Computed values

FeIr2Pt, (100) film, about 8 Å thick; DFT (r2SCAN); E_vac − EF 5.17 eV
Hf5Ga in Cmmm, orthorhombic, (010)-oriented surface, d_slab = 13.1 Å; DFT (r2SCAN); E_vac − EF 4.13 eV
Pd2Ag5 in C2/c, monoclinic, (001)-oriented surface, d_slab = 7.3 Å; DFT (r2SCAN); E_vac − EF 4.34 eV
YScAuAg in F-43m, (110) surface, 7.4 Å film; DFT (r2SCAN); E_vac − EF 3.40 eV
Mg2Y3Au3Zn in Amm2, orthorhombic, (010)-oriented surface, d_slab = 6.5 Å; DFT (r2SCAN); E_vac − EF 3.25 eV
BaAgSi in P63/mmc, (11-20) surface, 8.7 Å film; DFT (r2SCAN); E_vac − EF 3.17 eV
YScCr2O8 in I-4m2, tetragonal, (100)-oriented surface, d_slab = 10.4 Å; DFT (PBEsol); E_vac − EF 4.96 eV
Zr5Al3 in I4/mcm, tetragonal, (101)-oriented surface, d_slab = 7.2 Å; DFT (r2SCAN); E_vac − EF 3.76 eV; vs experimental value: Zr5Al3 (phase not stated): work function = 3 eV (1550 K, approximate)